Q: What does HSE06 give for a Fe interstitial defect in β-Si3N4 (charge -2, spin 1, about Cs symmetry, nucleus: N with 3 Si at 1.70 to 1.89 Å and 1 Fe at 2.37 Å, 2.37 Å from the atom with the most spin, mean of 2 alike)?
A: The net p spin on the atom (in its PAW sphere) is 0.009 electrons.

Q: What does PBEsol give for the (214) twin boundary in C11b MoSi2 (remark: not checked against measurements)?
A: The work of separation is 3.50 J/m².

Q: What does PBE0-D3(BJ) give for the gas-phase reaction SbH2(NEtMe) → SbH2 + NEtMe (remark: not checked against measurements)?
A: The bond dissociation enthalpy at 298 K is 191.2 kJ/mol and the reaction entropy at 298 K and 1 bar is 176 J/(mol K).

Q: What does DD-RSH-CAM give for Sn on the Al site in AlSb (remark: spin-orbit coupling matters here, and is left out; a lower state may be missing; a charge may not be stable; this method missed its lab check)?
A: The transition level above valence band (+1/0) is 1.49 eV, the transition level below conduction band (+1/0) is 0.30 eV, the transition level above valence band (0/-1) is 1.56 eV and the transition level below conduction band (0/-1) is 0.23 eV.

Task: estimate the LAK on r2SCAN geometries result for a Zn atom (bonded to 5 O; 2.58 Å from the defect) at interstitial H (charge +1; as a hydroxyl; nearest metals Zn at 2.5 Å, Zn at 2.6 Å, In at 2.8 Å, Zn at 2.9 Å and Zn at 3.0 Å) in amorphous 2:1:2 indium-gallium-zinc oxide (remark: such values missed their lab check; a learned potential made the glass).
Answer: quadrupole coupling C_Q of ⁶⁷Zn 12.8 MHz

Task: estimate the r2SCAN+rVV10//rev-vdW-DF2 result for the reaction MoOCl* → MoCl* + O* on Mo/N-terminated β-Mo2N(001) (remark: the same calculation in rev-vdW-DF2 missed its lab check).
Answer: activation barrier from the adsorbed reactant 1.77 eV

Task: estimate the HSE06-D3(BJ)//r2SCAN+rVV10 result for the reaction Al* + 3 F* + 2 THF(g) → Al vacancy + AlF3(THF)2(g) at a top Al atom (originally bonded to 3 O and 3 F) on fluorine-passivated α-Al2O3(0001) with 15.3 fluorine atoms per nm² (periodic surface cell, 1.37 nm² in area) (remark: not checked against measurements).
Answer: overall reaction energy per atom removed 2.25 eV

Q: What does r2SCAN+rVV10 give for isolated Cr adatom on an unsupported hBN monolayer (remark: a further charge may be stable)?
A: The most stable charge with Fermi level in mid gap is 0.00 e.

Task: estimate the harmonic transition-state theory on optB88-vdW//rev-vdW-DF2 result for the dissociation of SiCl3N(C(CH3)(NCH3))(CH3)* into Me-amd* and SiCl3* on the Ni-terminated δ-Ni2Si(100) surface (axes b < a < c) (Me-amd: N,N'-dimethylacetamidinate) (remark: the same calculation in rev-vdW-DF2 missed its lab check on barriers; a lower, chelated state may have been missed; DFT didn't follow the whole path; further bonds break past the saddle).
Answer: log10 of the forward rate constant in s⁻¹ (200 °C) 7.8, log10 of the forward rate constant in s⁻¹ (300 °C) 8.5 and log10 of the forward rate constant in s⁻¹ (400 °C) 9.0

Task: estimate the r2SCAN result for Ge in No. 227 (tensile axis ∥ [221], all other σij = 0).
Answer: strain energy (at 15% tensile strain) 169.2 meV/atom, strain energy (at 17.5% tensile strain) 216.3 meV/atom, strain energy (at 20% tensile strain) 264.6 meV/atom, strain energy (at 22.5% tensile strain) 312.5 meV/atom, strain energy (at 25% tensile strain) 359.3 meV/atom and strain energy (at 27.5% tensile strain) 398.6 meV/atom

Q: What does HSE06 + Boltzmann transport with a constant mean free path give for 3R-Ta2CS2 (r2SCAN-relaxed structure) (remark: the same calculation in r2SCAN missed its lab check; without dispersion, so weakly bound layers or chains may lie too far apart; so anisotropic that a polycrystal's value can lie far from the mean; numerically unsure, as it hardly conducts in one direction)?
A: The apparent carrier density from the size of the mean Hall coefficient at 295 K is 1.62 ×10²² cm⁻³.

Q: What does detailed balance with unit sticking on optB88-vdW//rev-vdW-DF2 give for SiHF3/Ru(0001) (remark: the same calculation in rev-vdW-DF2 missed its lab check on binding energies)?
A: The log10 of the desorption rate constant in s⁻¹ (200 °C) is 12.5, the log10 of the desorption rate constant in s⁻¹ (300 °C) is 12.8 and the log10 of the desorption rate constant in s⁻¹ (400 °C) is 13.0.

Q: What does DD-RSH-CAM give for Ta on the Sr site in tausonite (SrTiO3)?
A: The zero phonon line (hole capture at charge +2) is 3.80 eV, the relaxation energy (hole capture at charge +2) is 1.12 eV, the mean phonon energy (hole capture at charge +2) is 103 meV, the classical barrier to nonradiative capture (hole capture at charge +2) is 1.62 eV, the emission peak if radiative (hole capture at charge +2) is 2.68 eV and the emission width at 300 K (hole capture at charge +2) is 0.81 eV.

Task: estimate the r2SCAN result for an In atom (bonded to 6 O at 2.09 to 2.22 Å) in amorphous 3:1:2 indium-gallium-zinc oxide (quenched, defect-free, sample ID 2) (remark: such values missed their lab check, which had only other elements; a learned potential made the glass).
Answer: quadrupole coupling C_Q of ¹¹⁵In -143 MHz and field-gradient asymmetry η 0.35

Q: What does optB88-vdW//rev-vdW-DF2 give for the reaction Rh(cod)* + O* → Rh(cyclo[CH2CH2CHCHCH2CHCHCH])* + OH* on Rh(111) (cod: 1,5-cyclooctadiene) (remark: this method puts whole depositions too far uphill)?
A: The reaction energy (each species adsorbed separately) is 0.44 eV.

Task: estimate the ωB97X-D3(BJ) result for the reactant complex of the gas-phase abstraction Ir(MeCp)(chd) + Cl → Ir(cyclo[C(CH2)CHCHCHCH])(chd) + HCl (doublet; chd: 1,3-cyclohexadiene).
Answer: C-H distance (bond that the reaction breaks) 1.10 Å, C-H Mayer bond order (bond that the reaction breaks) 0.95, Cl-H distance (bond that the reaction forms) 3.11 Å and Cl-H Mayer bond order (bond that the reaction forms) 0.00